Zr$_3$Cu$_4$Si$_4$ (space group Immm, No. 71); DFT-r2SCAN; shear modulus μ: 92.5 GPa; Young's modulus (Y): 232 GPa